Simulation summary

compound	space group	method	remark	result
CuScOS	P4/nmm	r²SCAN	-	E(VB) − E(VB−1) 0.00 eV
CsBa2NpO5	Immm	r2SCAN shifted to the HSE06 gap	-	zero-frequency electronic refractive index 1.90; ε_∞ 3.62; real part of the complex refractive index at 589 nm 1.94; optical anisotropy Δn in the long-wavelength limit 0.089; birefringence value (Δn) at λ = 589 nm 0.093; Abbe value 34
C13H13BrN2O3	P-1	r2SCAN+rVV10 shifted to the HSE06 gap	-	refractive index at 589 nm in a direction 27° from the b axis 1.68; n(589 nm) at 31° from the a axis 1.74; index of refraction at 589 nm for light polarized 41° from the c-axis 1.90
Sc12Co5In	Immm	r²SCAN	-	magnetization 0.001 T; spin polarization at the Fermi level -28 %
CaC	C2/m	r2SCAN+rVV10	-	reflectance at 450 nm 13 %; reflectance at 550 nm 48 %; reflectance at 633 nm 58 %; reflectance at 650 nm 59 %
K8Sb2Te	Immm	r2SCAN+rVV10	-	m_e* along a 0.21 m0; electron effective mass along b 0.22 m0; electron m* (∥ c) 0.22 m0
YbB2C	P4_2/mbc	r²SCAN	-	number of electrons in occupied 5d states per Yb atom 1.7; number of electrons in occupied 4f states per Yb atom 13.5; DOS-weighted average of E − E_F over occupied Yb 4f states -0.82 eV; number of electrons in occupied 2p states per B atom 2.3; DOS-weighted average of E − E_F over occupied B 2p states -4.68 eV; number of electrons in occupied 2p states per C atom 3.3
CsKI2	R-3m	r2SCAN+rVV10 shifted to the HSE06 gap	-	index of refraction at 589 nm for light polarized perpendicular to the c-axis 1.75; refractive index at 589 nm for light polarized along c 1.76
La3Mg4Cu4	Immm	r²SCAN	-	calculated energy gap 0.00 eV
Y3PtIn5	P-62m	r²SCAN	-	C_abs/V of a small sphere in water (400–700 nm) 12 μm²/μm³; C_abs/V of a small sphere in water (700–1350 nm) 4.3 μm²/μm³
YNi2B2C	I4/mmm	r²SCAN	-	wavelength of the dip in R(λ) 520 nm; reflectance at the dip minimum 48 %
Ca2RhZn	Amm2	r²SCAN	-	reflectance at 450 nm 50 %; reflectance at 550 nm 57 %; reflectance at 633 nm 56 %; reflectance at 650 nm 57 %
Ta4NbCr	P4/mmm	r²SCAN	-	magnetic moment on the chromium atom 0.92 μB
TlIrH2Cl8	P-1	r2SCAN+rVV10	-	mean Bader basin volume V_Bader of Tl 19.0 Å3; mean Bader basin volume V_Bader of Ir 14.5 Å3; mean Bader basin volume V_Bader of H 2.6 Å3; mean Bader basin volume V_Bader of Cl 28.9 Å3
Ba4AsSe3	Pm-3m	r2SCAN+rVV10	-	elastic tensor component C11 87.2 GPa; elastic tensor component C12 15.0 GPa; elastic tensor component C44 13.8 GPa
Li2Fe2Mo3O12	Pbcn	HSE06	-	calculated energy gap 2.68 eV
Cs3(NH3)4F3	I-43d	r²SCAN	-	elastic tensor component C11 35.7 GPa; elastic tensor component C12 18.1 GPa; elastic tensor component C44 9.2 GPa
Co2RhAl8	Immm	r²SCAN	-	electric field gradient V_zz at Co 2.73 ×10²¹ V/m²; EFG asymmetry parameter η at the Co site 0.02; Co quadrupolar coupling constant C_Q (absolute value) 27.7 MHz; maximum cobalt nuclear quadrupole resonance (NQR) frequency 5.93 MHz; electric field gradient V_zz at Rh -3.05 ×10²¹ V/m²; EFG asymmetry parameter η at the Rh site 0.09
NaU3O8	P-62m	r2SCAN+U	-	shortest U–O bond length 2.11 Å; shortest Na–O bond length 2.37 Å
SrIrAl5	P4/mmm	r²SCAN	-	mean Bader basin volume V_Bader of Sr 16.7 Å3; mean Bader basin volume V_Bader of Ir 42.6 Å3; mean Bader basin volume V_Bader of Al 15.2 Å3
CsDy(C2O4)(SO4)·H2O	P21/c	r2SCAN+rVV10	-	bulk elastic modulus 41 GPa
Ag3Sb	Pmmn	r²SCAN	-	CIE 1976 lightness 82; CIE a* -2; CIE 1976 b* coordinate 0.00; chroma C* 2
Hf2CrPt	P4/mmm	r²SCAN	-	formation energy per atom -0.51 eV per atom
Mg2Ni3Ir	R-3m	r²SCAN	-	magnetization 0.066 T; spin polarization at the Fermi level 6 %
CdNpBr6	C2/m	r2SCAN+rVV10	-	m_h at 3° to [001] 5.1 m0; b-axis hole mass m_h,b 10 m0; hole effective mass at 3° from the normal to the bc plane 24 m0
Pm6CoBr10	P-1	r2SCAN+rVV10	4f levels left out	energy above the convex hull 0.0 meV/atom; calculated density 5.22 g/cm^3; net non-4f magnetic moment 0.00 μB per formula unit
CaPaUS6	P-31c	r2SCAN+rVV10 shifted to the HSE06 gap	-	zero-frequency electronic refractive index 2.44; ε_∞ 5.94; real part of the complex refractive index at 589 nm 2.62; optical anisotropy Δn in the long-wavelength limit 0.220; birefringence value (Δn) at λ = 589 nm 0.289; E_onset (direct absorption, α = 1/μm) 2.78 eV
CsNa2TiCl6	P1	r2SCAN+U+rVV10	-	shortest Ti–Cl bond length 2.44 Å; shortest Na–Cl bond length 2.71 Å; shortest Cs–Cl bond length 3.27 Å
(NH4)2HPO3·H2O	P2_1/c	r2SCAN+rVV10	-	E(VB) − E(VB−1) 0.00 eV
Ca2MgPd4Ga3	P-4m2	r²SCAN	-	plasma frequency 4.37 eV; rms Fermi velocity ⟨v_F²⟩^(1/2) 5.87 ×10⁵ m/s; λ × ρ_0 16.5 ×10⁻¹⁶ Ω m²; minimum plasma frequency 4.33 eV; Drude plasma energy (maximum over directions) 4.39 eV; resistivity × MFP along the best axis 15.1 ×10⁻¹⁶ Ω m²
La6Sn2SbSe3	C2/m	r2SCAN+rVV10	-	electric field gradient V_zz at Sn 0.52 ×10²¹ V/m²; EFG asymmetry parameter η at the Sn site 0.15; electric field gradient V_zz at Sb 2.66 ×10²¹ V/m²; EFG asymmetry parameter η at the Sb site 0.49; Sb quadrupolar coupling constant C_Q (absolute value) 34.9 MHz; maximum antimony nuclear quadrupole resonance (NQR) frequency 10.0 MHz
La6PaO12	R-3	r²SCAN	-	electric field gradient V_zz at La -9.85 ×10²¹ V/m²; EFG asymmetry parameter η at the La site 0.91; La quadrupolar coupling constant C_Q (absolute value) 49.1 MHz; maximum lanthanum nuclear quadrupole resonance (NQR) frequency 9.57 MHz